HSE06 hybrid DFT gives rhombohedral BaPt(BO$_{3}$)$_{2}$ in R-3 a theoretical band gap of 3.9 eV.
r2SCAN meta-GGA predicts that orthorhombic CaPtGe in Imm2 has a states at the Fermi level of 0.33 per eV per atom.
r2SCAN+U shifted to the HSE06 gap predicts that monoclinic Ag$_{2}$CuFeF$_{7}$ in C2/c has a refractive index at 589 nm (at 14° from c) of 1.68, a refractive index at 589 nm (at 20° from a) of 1.74 and a refractive index at 589 nm (along b) of 1.81.
r2SCAN meta-GGA predicts that rhombohedral KTiS$_{2}$ in R3m has a colour CIELAB (L*) of 51, a colour CIELAB (a*) of -2, a colour CIELAB (b*) of -8 and a colour CIELAB (C*) of 8.
HSE06 hybrid DFT gives Y2RhIrGe2 in Pmc21 a theoretical band gap of 0.0 eV.
r2SCAN+rVV10 predicts that orthorhombic Ba$_{2}$NiAs$_{3}$ in Fmmm has a unscreened plasma energy of free electrons of 2.34 eV, a least unscreened plasma energy over polarisations of 1.09 eV, a lowest plasmon of 11.66 eV, a sunlight absorbed by an opaque piece of 57 %, a daylight through a 10 nm film of 36 % and a width of hyperbolic range of 0.00 eV.
r2SCAN+rVV10 predicts that RbTlBeCl4 in P21/m has a field gradient Vzz (Rb) of -2.73 ×10²¹ V/m², a field gradient's asymmetry (Rb) of 0.51, a quadrupole coupling size (Rb) of 8.81 MHz, a highest NQR line (Rb) of 4.59 MHz, a field gradient Vzz (Tl) of -1.85 ×10²¹ V/m² and a field gradient's asymmetry (Tl) of 0.67.
HSE06 hybrid DFT gives monoclinic Sr$_{2}$AuP in P2$_{1}$/m a theoretical band gap of 1.2 eV.